{"formula": "CuZn3O4", "sg": "C2/m", "case": "biaxial ε∥ = -0.5%, (001) plane", "xc": "hybrid DFT (HSE06)", "total magnetic moment per atom [Bohr magnetons per atom]": 0.12}
{"formula": "cubic quadruple perovskite Mn7CdO12", "xc": "DFT (r2SCAN)", "total magnetic moment per atom [Bohr magnetons per atom]": 1.35}
{"formula": "perovskite RbMnF3", "sg": "Pm-3m", "case": "biaxial ε∥ = -3%, (001) plane", "xc": "PBE+U", "total magnetic moment per atom [Bohr magnetons per atom]": 0.00}
{"formula": "Pd3Ni5", "sg": "Pm", "xc": "DFT-LDA", "total magnetic moment per atom [Bohr magnetons per atom]": 0.53}
{"formula": "Sr2MnFeO6", "sg": "P4/mmm", "xc": "r2SCAN+rVV10", "total magnetic moment per atom [Bohr magnetons per atom]": 0.70}
{"formula": "FeCoNi2", "sg": "R-3m", "case": "(0001) plane strained biaxially by -1.5%, remaining dimensions unchanged", "xc": "LDA (VWN)", "total magnetic moment per atom [Bohr magnetons per atom]": 1.25}
{"formula": "EuB2S4", "sg": "P2_1/c", "xc": "PBE+U", "total magnetic moment per atom [Bohr magnetons per atom]": 1.00}
{"formula": "NiBr2", "case": "ultrathin sheet, lattice fixed to that of NiCl2", "xc": "DFT (PBE)", "total magnetic moment per atom [Bohr magnetons per atom]": 0.67}
{"formula": "MnPS3", "sg": "C2/m", "case": "+2.25% uniaxial deformation along [010], cell otherwise fixed", "xc": "DFT-LDA", "total magnetic moment per atom [Bohr magnetons per atom]": 0.00}
{"formula": "Sr2ZrMnO6", "sg": "P4/mmm", "xc": "DFT (PBE)", "remark": "not the ground state", "total magnetic moment per atom [Bohr magnetons per atom]": 0.30}
{"formula": "Co4B3", "sg": "C2/c", "case": "[100] axis strained uniaxially by +1%", "xc": "DFT (PBEsol)", "total magnetic moment per atom [Bohr magnetons per atom]": 0.14}
{"formula": "Fe2PtNi5", "sg": "Pmmm", "case": "biaxial ε∥ = -1%, (001) plane", "xc": "DFT (PBE)", "total magnetic moment per atom [Bohr magnetons per atom]": 1.18}